Simulation summary

* Cu2CaGeS4 (I-42m): PET-OMAD-S (machine-learned potential) formation enthalpy -0.78 eV per atom
* SrAgCuGe2 (I-4m2, no. 119): optB88-vdW formation enthalpy -0.36 eV per atom
* TiHf2S4Se2 (P-3m1, no. 164): LDA (remark: doubtful: it includes the strain energy of another functional's geometry) formation enthalpy -1.43 eV per atom
* LuScSi2O7 (C2, no. 5): LDA (remark: doubtful: it includes the strain energy of another functional's geometry) formation enthalpy -3.58 eV per atom
* CaScAg2Pb2 (P-3m1, no. 164): PET-OMat-S (machine-learned potential) formation enthalpy -0.31 eV per atom
* Cd2Zn4S3Se3 (P3m1, no. 156): PBEsol formation enthalpy -0.65 eV per atom
* AuInTe4 (C2/m, no. 12): LDA (remark: doubtful: it includes the strain energy of another functional's geometry) formation enthalpy -0.09 eV per atom
* MoAlB4 (P6/mmm): rVV10 (remark: doubtful: it includes the strain energy of another functional's geometry) formation enthalpy -0.11 eV per atom